According to DFT-PBE, Ti2CSn MAX phase (P63/mmc) (+2.25% shear strain between [11-20] and [1-100]) has a calculated band gap E$_g$ of 0.00 eV.
At the DFT-HSE06 level, Hf$_2$O$_9$Pb$_3$Zr (P4mm) shows a calculated band gap E$_g$ of 3.23 eV.